Hf3Zr3PtLi (R3) was studied in HSE12s+SOC, where its calculated band gap equals 0.00 eV.

Within HISS, Y2Al3 (Cmcm) is found to have a calculated band gap of 0.00 eV.